Simulation summary

1. BaPtTeS<sub>6</sub> (space group P312): WC computed band gap 0.39 eV
2. Fe<sub>3</sub>GaZn<sub>2</sub> (space group P4/mmm): MACE-MPA-0 (machine-learned potential) volume 12.8 Å³/atom
3. Pt<sub>2</sub>RhCo<sub>4</sub>Ni (space group P4/mmm): PBEsol+DMFT largest lasting moment of a d shell in the paramagnet 1.046 μB, largest instantaneous moment of a d shell 1.725 μB, mass enhancement of the quasiparticles 2.335
4. TaNb2Co8Al (space group R3m), spins ferromagnetic: WC (remark: doubtful) magnetic moment 0.00 μB/atom
5. CsRbHgTe (space group P-43m): HSE06 energy relative to the F-43m order -6.197 meV/atom
6. Sc<sub>3</sub>Rh<sub>4</sub>Zn (space group R-3m): PET-OMat-S (machine-learned potential) volume 16.0 Å³/atom
7. LiS (space group F-43m): LDA density of states within about 0.2 eV of the Fermi level 1.438 states/eV per atom, mean Fermi velocity 2.805 10⁵ m/s
8. coesite (silicon dioxide), uniaxial strain ∥ [001]: -2.4%: HSE06+BSE binding energy of the lowest direct exciton 1.015 eV, refractive index at 589 nm with excitons 1.641 [experiment: unstrained SiO2 (coesite, monoclinic, C2/c): refractive index = 1.599 (at 589 nm); unstrained SiO2 (α-quartz, P3121): exciton binding energy = 0.6 eV (single crystal, approximate, absorption edge minus first exciton peak)]
9. TiNbMo<sub>5</sub> (space group Fmm2), uniaxial strain ∥ [010]: +1%: MACE-MPA-0 (machine-learned potential) volume 16.2 Å³/atom
10. Bi2CN2O2 (space group P-3m1), -1.2% biaxial strain in the (10-10) plane: BEEF-vdW volume 16.1 Å³/atom
11. C<sub>6</sub>H<sub>4</sub>BClF<sub>3</sub>PO<sub>2</sub> (space group C2/c): r²SCAN+D3(BJ)-ATM mean electronic relative permittivity 2.528, long-wavelength refractive index (mean over directions) 1.590
12. C<sub>5</sub>H<sub>3</sub>I<sub>2</sub>N (space group Fmm2), uniaxial ε_[100] = +1.5%, ε<sub>⊥</sub> = 0: DD-RSH-CAM computed band gap 5.48 eV
13. CuAgSc2S3Te (space group Cm): vdW-DF (remark: doubtful: it includes the strain energy of another functional's geometry) formation energy -1.16 eV/atom
14. Ge<sub>4</sub>SnSe<sub>2</sub>Te<sub>3</sub> (space group R-3m): WC computed band gap 0.21 eV
15. RuCo<sub>2</sub>Ni<sub>2</sub>Si<sub>10</sub> (space group R3m), external pressure of 6 GPa: r2SCAN volume 12.7 Å³/atom
16. Zr<sub>5</sub>Cd<sub>2</sub>C<sub>3</sub> (space group R-3m): r2SCAN density of states within about 0.2 eV of the Fermi level 0.426 states/eV per atom, shear modulus (Hill average) 61.84 GPa, Young's modulus (Hill average) 158.8 GPa, elastic constant C11 267.5 GPa, elastic constant C12 79.53 GPa, elastic constant C13 55.16 GPa
17. C<sub>4</sub>H<sub>6</sub>N<sub>4</sub>O<sub>3</sub>Se<sub>2</sub> (space group P-1): HISS computed band gap 4.62 eV
18. BiInSb2Te6 (space group C2), C2 order with 58% unlike pairs: PET-OMAD-S (machine-learned potential) volume 31.0 Å³/atom
19. CoPtNi6Si8 (space group Pm), -2% biaxial strain in the (001) plane: LDA density of states within about 0.4 eV of the Fermi level 0.274 states/eV per atom
20. zirconium(II) iodide (space group R3m): PET-MAD-S 1.6 (machine-learned potential) (remark: doubtful: it includes the strain energy of another functional's geometry) formation energy -1.15 eV/atom [experiment: ZrI2 (phase not stated): formation enthalpy = -259 kJ/mol (298 K)]
21. Ca<sub>6</sub>SnSiO<sub>2</sub> (space group P4/mmm), P4/mmm ordering, 67% unlike pairs: LDA (remark: doubtful: it includes the strain energy of another functional's geometry) energy relative to the Fm-3m order -2.546 meV/atom
22. tetragonal SrCuO<sub>2</sub>, -1.2% isotropic strain within the (100) plane: HSE06 density of states within about 0.2 eV of the Fermi level 0.140 states/eV per atom, energy relative to the unstrained cell 2.099 meV/atom, mean in-plane stress, positive in tension -2.266 GPa
23. ScAu<sub>2</sub>O<sub>4</sub> (space group I4<sub>1</sub>/a): SevenNet-l3i5 (machine-learned potential) formation energy -1.25 eV/atom
24. Ba5Sn (space group P4/mmm), on the lattice of Ba5Ga: HSE06 computed band gap 0.00 eV